With r2SCAN+rVV10, we obtain for the reaction Al* + 3 F* + HNMe2(g) → Al vacancy + AlF2(NMe2)(g) + HF(g) at a top Al atom (originally bonded to 5 F) on amorphous-state AlF3 (cell area 1.39 nm²) (remark: this method missed its lab check on which materials etch; one site of one small amorphous model) an overall energy of reaction per atom etched of 5.28 eV.
With rev-vdW-DF2//r2SCAN+rVV10, we obtain for the reaction Hf* + 4 F* + 3 H2(g) → Hf vacancy + HfH3F(g) + 3 HF(g) at a top Hf atom (originally bonded to 6 F) on HfF4(100) facet (cell area 1.52 nm²) (remark: r2SCAN+rVV10 missed its lab check on which materials etch) an overall energy of reaction per atom etched of 9.52 eV.
With ωB97M-V//r2SCAN+rVV10, we obtain for the reaction Mg* + 2 Cl* + CH3OH(g) → Mg vacancy + MgCl(OCH3)(g) + HCl(g) at a top Mg atom (originally bonded to 5 Cl) on MgCl2(10-14) facet (cell area 1.56 nm²) (remark: r2SCAN+rVV10 missed its lab check on which materials etch) an overall energy of reaction per atom etched of 4.24 eV.
Calculations on the etch reaction LaF3(s) + en(g) → LaF3(en)(g) (en = ethylenediamine) of bulk LaF3 crystal (space group P-3c1) with HSE06-D3(BJ)//r2SCAN+rVV10 (remark: only r2SCAN+rVV10 has a lab check's verdict) yield an overall energy of reaction per atom etched of 2.83 eV.
Calculations on the reaction Rh* + 2 HCOOH(g) → Rh(HCOO)2(g) + H2(g) at the added Rh atom (originally bonded to 3 Rh) on Rh(111) + adatom (cell area 1.55 nm²) with rev-vdW-DF2//r2SCAN+rVV10 (remark: not checked against measurements; its electronic state is in doubt; r2SCAN+rVV10's magnetism here may be an artefact) yield an overall energy of reaction per atom etched of 1.58 eV.
Calculations on the reaction Zr* + 4 F* + 2 CH3OH(g) → Zr vacancy + ZrF2(OCH3)2(g) + 2 HF(g) at a top Zr atom (originally bonded to 6 F) on β-ZrF4(-111) slab (cell area 1.80 nm²) with HSE06-D3(BJ)//r2SCAN+rVV10 (remark: r2SCAN+rVV10 missed its lab check on which materials etch) yield an overall energy of reaction per atom etched of 3.15 eV.
With ωB97M-V//r2SCAN+rVV10, we obtain for the reaction Ni* + 2 Cl* + 2 H2O(g) → Ni vacancy + Ni(OH)2(g) + 2 HCl(g) at a top Ni atom (originally bonded to 5 Cl) on NiCl2(10-14) facet (cell area 1.44 nm²) (remark: r2SCAN+rVV10 missed its lab check on which materials etch) an overall energy of reaction per atom etched of 5.18 eV.
With ωB97M-V//r2SCAN+rVV10, we obtain for the reaction Hf* + 4 F* + 2 H2(g) → Hf vacancy + HfH2F2(g) + 2 HF(g) at a top Hf atom (originally bonded to 5 F and 1 O) on a-HfO2 with 6.7 F/nm² (cell area 1.19 nm²) (remark: r2SCAN+rVV10 missed its lab check on which materials etch; one patch of a glass that a learned potential made; the surface is metastable, as it has a lower form) an overall energy of reaction per atom etched of 8.68 eV.